| formula | system | functional | remark | result |
|---|---|---|---|---|
| gas-phase ligand exchange Mo((CH3)3CN)2Cl2 + BH3 → MoH((CH3)3CN)2Cl + BH2Cl | - | ωB97M-V//ωB97X-D3(BJ) | not checked against measurements | H(products) − H(reactants) at 298 K 19.3 kJ/mol; Gibbs free energy of the products relative to the reactants at 100 °C and 1 bar 10.5 kJ/mol; Gibbs free energy of the products relative to the reactants at 200 °C and 1 bar 8.0 kJ/mol; Gibbs free energy of the products relative to the reactants at 300 °C and 1 bar 5.5 kJ/mol; Gibbs free energy of the products relative to the reactants at 400 °C and 1 bar 3.0 kJ/mol |
| bimolecular gas-phase insertion step SiHCl + AlF3 → Al(SiHClF)F2 | - | CCSD(T)//ωB97X-D3(BJ) | - | H(products) − H(reactants) at 298 K -140.8 kJ/mol |
| gas-phase ligand-exchange reaction Rh(CH3)2Cl + Al(CH3)3 → Rh(CH3)3 + Al(CH3)2Cl | - | ωB97M-V//ωB97X-D3(BJ) | not checked against measurements | H(products) − H(reactants) at 298 K -87.9 kJ/mol; Gibbs free energy of the products relative to the reactants at 100 °C and 1 bar -85.0 kJ/mol; Gibbs free energy of the products relative to the reactants at 200 °C and 1 bar -84.6 kJ/mol; Gibbs free energy of the products relative to the reactants at 300 °C and 1 bar -84.1 kJ/mol; Gibbs free energy of the products relative to the reactants at 400 °C and 1 bar -83.7 kJ/mol |
| oxidative addition reaction Rh(Me-amd)(CO)(g) + CH4(g) → RhH(Me-amd)(CH3)(CO)(g) | Me-amd: N,N'-dimethylacetamidinate | PBE0-D3(BJ)//ωB97X-D3(BJ) | the same calculation in ωB97M-V missed its lab check on transition metals' reaction enthalpies | H(products) − H(reactants) at 298 K -23.1 kJ/mol |
| the gas-phase ligand exchange Ni(CH2CHCH2)Cp + SiH(CH3)3 → NiHCp + Si(CH2CHCH2)(CH3)3 | - | PBE0-D3(BJ)//ωB97X-D3(BJ) | not checked against measurements | H(products) − H(reactants) at 298 K 84.9 kJ/mol |
| gas-phase reaction Mo(MeCp)(CO)(NO) + Si(CH3)(OSiH3)3 → Mo(Si(OSiH3)3)(MeCp)(CH3)(CO)(NO) | second reactant: a molecular model of a methyl; surface modeled: a low-k organosilicate | ωB97M-V//ωB97X-D3(BJ) | not checked against measurements; the path may end in a higher isomer of the product | H(products) − H(reactants) at 298 K -68.2 kJ/mol; Gibbs free energy of the products relative to the reactants at 100 °C and 1 bar 9.6 kJ/mol; Gibbs free energy of the products relative to the reactants at 200 °C and 1 bar 31.0 kJ/mol; Gibbs free energy of the products relative to the reactants at 300 °C and 1 bar 52.3 kJ/mol; Gibbs free energy of the products relative to the reactants at 400 °C and 1 bar 73.5 kJ/mol |
| VCl4 + CH3CH(CH3)OH → V(CH3CH(CH3)O)Cl3 + HCl (protonolysis, gas phase) | - | ωB97M-V//ωB97X-D3(BJ) | this method missed its lab check on transition metals' reaction enthalpies | H(products) − H(reactants) at 298 K -32.4 kJ/mol; Gibbs free energy of the products relative to the reactants at 100 °C and 1 bar -25.3 kJ/mol; Gibbs free energy of the products relative to the reactants at 200 °C and 1 bar -22.7 kJ/mol; Gibbs free energy of the products relative to the reactants at 300 °C and 1 bar -20.1 kJ/mol; Gibbs free energy of the products relative to the reactants at 400 °C and 1 bar -17.5 kJ/mol |
| gas-phase formation of W(NH2)2Br3 and HBr from W(NH2)Br4 and NH3 by protonolysis | - | CCSD(T)//ωB97X-D3(BJ) | the same calculation in ωB97M-V missed its lab check on transition metals' reaction enthalpies; strong spin-orbit coupling is left out | H(products) − H(reactants) at 298 K 11.4 kJ/mol |